With r²SCAN+rVV10, we obtain for Rb2ZnCrS4 in Fddd, orthorhombic a field gradient Vzz (S) of -5.62 ×10²¹ V/m², a field gradient's asymmetry (S) of 0.11, a quadrupole coupling size (S) of 9.43 MHz and a highest NQR line (S) of 4.72 MHz. Calculations on Sr4Zn2AlSi5 in P-6m2 with r2SCAN yield a field gradient Vzz (Zn) of 10.2 ×10²¹ V/m², a field gradient's asymmetry (Zn) of 0.00, a quadrupole coupling size (Zn) of 30.0 MHz, a highest NQR line (Zn) of 9.00 MHz, a field gradient Vzz (Al) of 0.54 ×10²¹ V/m² and a field gradient's asymmetry (Al) of 0.00. With r2SCAN, we obtain for LaAuGa2Al in Imm2, orthorhombic a field gradient Vzz (La) of 6.84 ×10²¹ V/m², a field gradient's asymmetry (La) of 0.08, a quadrupole coupling size (La) of 34.1 MHz, a highest NQR line (La) of 7.29 MHz, a field gradient Vzz (Al) of 2.62 ×10²¹ V/m² and a field gradient's asymmetry (Al) of 0.68. With r2SCAN, we obtain for TcRh6Sn in P4/mmm, tetragonal a field gradient Vzz (Tc) of 1.24 ×10²¹ V/m², a field gradient's asymmetry (Tc) of 0.00, a quadrupole coupling size (Tc) of 3.86 MHz, a highest NQR line (Tc) of 0.643 MHz, a field gradient Vzz (Sn) of 2.66 ×10²¹ V/m² and a field gradient's asymmetry (Sn) of 0.00. Calculations on La5Rh2In in I4/mcm, tetragonal with r2SCAN yield a field gradient Vzz (Rh) of 3.42 ×10²¹ V/m², a field gradient's asymmetry (Rh) of 0.57, a field gradient Vzz (In) of -5.52 ×10²¹ V/m², a field gradient's asymmetry (In) of 0.00, a quadrupole coupling size (In) of 103 MHz and a highest NQR line (In) of 17.2 MHz. Calculations on Ag7AlF12 in P-1, triclinic with r2SCAN yield a field gradient Vzz (Al) of -0.37 ×10²¹ V/m², a field gradient's asymmetry (Al) of 0.25, a quadrupole coupling size (Al) of 1.31 MHz and a highest NQR line (Al) of 0.388 MHz. Calculations on BaAsF5 in Pbcm, orthorhombic with r2SCAN yield a field gradient Vzz (Ba) of -2.93 ×10²¹ V/m², a field gradient's asymmetry (Ba) of 0.30, a quadrupole coupling size (Ba) of 16.7 MHz, a highest NQR line (Ba) of 8.48 MHz, a field gradient Vzz (As) of -18.9 ×10²¹ V/m² and a field gradient's asymmetry (As) of 0.10. Calculations on ScNi2B2 in C2/c, monoclinic with r2SCAN yield a field gradient Vzz (Sc) of 3.33 ×10²¹ V/m², a field gradient's asymmetry (Sc) of 0.27, a quadrupole coupling size (Sc) of 17.7 MHz, a highest NQR line (Sc) of 3.76 MHz, a field gradient Vzz (Ni) of -2.39 ×10²¹ V/m² and a field gradient's asymmetry (Ni) of 1. With r2SCAN, we obtain for Y2AsO in R-3m a field gradient Vzz (Y) of 3.22 ×10²¹ V/m², a field gradient's asymmetry (Y) of 0.00, a field gradient Vzz (As) of 4.68 ×10²¹ V/m², a field gradient's asymmetry (As) of 0.00, a quadrupole coupling size (As) of 35.2 MHz and a highest NQR line (As) of 17.6 MHz. Calculations on GeIrS4 in C2/m with r²SCAN+rVV10 yield a field gradient Vzz (Ge) of -4.91 ×10²¹ V/m², a field gradient's asymmetry (Ge) of 0.59, a quadrupole coupling size (Ge) of 23.2 MHz and a highest NQR line (Ge) of 3.76 MHz. Calculations on CuFe3Cr8S16 in P-4m2, tetragonal with r2SCAN yield a field gradient Vzz (Cu) of -0.09 ×10²¹ V/m², a field gradient's asymmetry (Cu) of 0.00, a quadrupole coupling size (Cu) of 0.466 MHz and a highest NQR line (Cu) of 0.233 MHz. Calculations on Rb7NaGe8 in Pa-3, cubic with r2SCAN yield a field gradient Vzz (Na) of -2.11 ×10²¹ V/m², a field gradient's asymmetry (Na) of 0.00, a quadrupole coupling size (Na) of 5.31 MHz and a highest NQR line (Na) of 2.66 MHz. With r2SCAN, we obtain for SrMgPdSn2 in I-4m2, tetragonal a field gradient Vzz (Sn) of -10.9 ×10²¹ V/m² and a field gradient's asymmetry (Sn) of 0.49. With r²SCAN+rVV10, we obtain for CsRbGeSe3 in C2/m, monoclinic a field gradient Vzz (Cs) of 5.43 ×10²¹ V/m², a field gradient's asymmetry (Cs) of 0.13, a quadrupole coupling size (Cs) of 0.451 MHz, a highest NQR line (Cs) of 0.096 MHz, a field gradient Vzz (Rb) of 2.70 ×10²¹ V/m² and a field gradient's asymmetry (Rb) of 0.40. With r²SCAN+rVV10, we obtain for C6H16Cl4N2Pb in P2_1/c, monoclinic a field gradient Vzz (N) of 2.05 ×10²¹ V/m², a field gradient's asymmetry (N) of 0.25, a quadrupole coupling size (N) of 1.01 MHz, a highest NQR line (N) of 0.825 MHz, a field gradient Vzz (Pb) of -6.74 ×10²¹ V/m² and a field gradient's asymmetry (Pb) of 0.62. With r2SCAN, we obtain for Li2WO4(IV) a field gradient Vzz (Li) of 0.113 ×10²¹ V/m², a field gradient's asymmetry (Li) of 0.65, a quadrupole coupling size (Li) of 0.109 MHz, a highest NQR line (Li) of 0.058 MHz, a field gradient Vzz (W) of -22.9 ×10²¹ V/m² and a field gradient's asymmetry (W) of 0.85. With r²SCAN+rVV10, we obtain for KCuPuSe3 in Cmcm, orthorhombic a field gradient Vzz (K) of -0.29 ×10²¹ V/m², a field gradient's asymmetry (K) of 0.80, a quadrupole coupling size (K) of 0.417 MHz, a highest NQR line (K) of 0.229 MHz, a field gradient Vzz (Cu) of 0.28 ×10²¹ V/m² and a field gradient's asymmetry (Cu) of 0.99. With r2SCAN, we obtain for MgAg2Sb in I4/mmm, tetragonal a field gradient Vzz (Sb) of 29.2 ×10²¹ V/m², a field gradient's asymmetry (Sb) of 0.00, a quadrupole coupling size (Sb) of 384 MHz and a highest NQR line (Sb) of 115 MHz. Calculations on BiGaAl2S6 in C2/c, monoclinic with r²SCAN+rVV10 yield a field gradient Vzz (Bi) of 13.8 ×10²¹ V/m², a field gradient's asymmetry (Bi) of 0.48, a quadrupole coupling size (Bi) of 141 MHz, a highest NQR line (Bi) of 23.0 MHz, a field gradient Vzz (Ga) of -4.02 ×10²¹ V/m² and a field gradient's asymmetry (Ga) of 0.27. Calculations on In3SeS3 in I-43m, cubic with r2SCAN yield a field gradient Vzz (In) of -10.5 ×10²¹ V/m², a field gradient's asymmetry (In) of 0.07, a quadrupole coupling size (In) of 196 MHz, a highest NQR line (In) of 32.7 MHz, a field gradient Vzz (Se) of -2.83 ×10²¹ V/m² and a field gradient's asymmetry (Se) of 0.00. With r2SCAN, we obtain for La6TaO12 in R-3, rhombohedral a field gradient Vzz (La) of -12.0 ×10²¹ V/m², a field gradient's asymmetry (La) of 0.86, a quadrupole coupling size (La) of 59.7 MHz, a highest NQR line (La) of 11.8 MHz, a field gradient Vzz (Ta) of 21.7 ×10²¹ V/m² and a field gradient's asymmetry (Ta) of 0.00. Calculations on KMo3O6(PO4)2 in P2_1/m, monoclinic with r²SCAN+U yield a field gradient Vzz (K) of 1.33 ×10²¹ V/m², a field gradient's asymmetry (K) of 0.75, a quadrupole coupling size (K) of 1.94 MHz and a highest NQR line (K) of 1.06 MHz. Calculations on Ag5Zn6Ga in Immm, orthorhombic with r2SCAN yield a field gradient Vzz (Ga) of -1.73 ×10²¹ V/m², a field gradient's asymmetry (Ga) of 0.67, a quadrupole coupling size (Ga) of 7.17 MHz and a highest NQR line (Ga) of 3.84 MHz. Calculations on CaW2Al4 in I4/mmm, tetragonal with r2SCAN yield a field gradient Vzz (Ca) of 0.51 ×10²¹ V/m², a field gradient's asymmetry (Ca) of 0.00, a quadrupole coupling size (Ca) of 0.508 MHz, a highest NQR line (Ca) of 0.109 MHz, a field gradient Vzz (W) of -32.3 ×10²¹ V/m² and a field gradient's asymmetry (W) of 0.00.